DFT results

Ag2Ti(BF4)F7 [P-4] by r²SCAN+rVV10 → ΔHf -2.55 eV/atom
BaLa2Ga2As4 [P-1] by r2SCAN → ΔHf -1.24 eV/atom
LaPtNbO6 [P2_1/c] by r2SCAN → ΔHf -2.38 eV/atom
CaAl5P3 [P2_1/m] by r2SCAN → ΔHf -0.60 eV/atom
Zr3Ti2Mn3 [R3m], no spin by r2SCAN → ΔHf 0.09 eV/atom
GeSeS2 [R-3] by r2SCAN → ΔHf -0.24 eV/atom
AuBe [Cmcm] by r2SCAN → ΔHf -0.09 eV/atom
TiNb3S6 [P6_322] by r2SCAN → ΔHf -1.47 eV/atom
Nb3Fe3H [Fd-3m] by r2SCAN → ΔHf -0.07 eV/atom
YMn2O4 [R3m] by r2SCAN → ΔHf -2.69 eV/atom
BiAlO3 [Pna2_1], non-spin-polarized by r2SCAN → ΔHf -2.24 eV/atom
GaC [P6/mmm] by r²SCAN+rVV10 → ΔHf 0.25 eV/atom
VSbF8 [C2] by r²SCAN+rVV10 → ΔHf -2.77 eV/atom
Ti3Ta2N4 [P-3m1] by r2SCAN → ΔHf -1.61 eV/atom
Sc2Sn3N4 [P3m1], non-spin-polarized by r²SCAN+rVV10 → ΔHf -0.96 eV/atom
Re5B7 [P-6m2], non-spin-polarized by r2SCAN → ΔHf -0.39 eV/atom
BaTi2PdAs4 [P-1] by r2SCAN → ΔHf -0.94 eV/atom
zinc-blende GaP [F-43m] by r2SCAN → ΔHf -0.53 eV/atom; vs observed: formation enthalpy = -100.2 kJ/mol (zincblende, 298 K)
TcAg2Zn [P2/m] by r2SCAN → ΔHf -0.01 eV/atom
CoGaNbS4 [Pm] by r²SCAN+rVV10 → ΔHf -0.91 eV/atom
SrMo2O5 [Pmma] by r2SCAN → ΔHf -2.43 eV/atom
Mg3Co9Si16O39(CN)F9 [P1] by r²SCAN+U+rVV10 → ΔHf -2.67 eV/atom
ordered Hg0.5Cd0.5O [P2_1/c] by r²SCAN+rVV10 → ΔHf -0.83 eV/atom
YMn2GeSi [I4mm] by r2SCAN → ΔHf -0.60 eV/atom
WNF [Pnma] by r2SCAN → ΔHf -1.02 eV/atom
TlLaTe2 [R-3m] by r²SCAN+rVV10 → ΔHf -1.32 eV/atom
FeAg [P4/mmm] by r2SCAN → ΔHf 0.39 eV/atom
ZnW2O5 [P3m1] by r2SCAN → ΔHf -1.99 eV/atom
Hg2PoTe [Pbam] by r²SCAN+rVV10 → ΔHf -0.09 eV/atom
MnFe5 [P6/mmm] by r2SCAN → ΔHf 0.31 eV/atom
cubic BaCl2 [Fm-3m] by r²SCAN+rVV10 → ΔHf -3.01 eV/atom; vs observed: BaCl2 (Pnma): formation enthalpy = -205.6 kcal/mol (298 K)
spinel CdCr2S4 [Fd-3m] by r2SCAN → ΔHf -1.01 eV/atom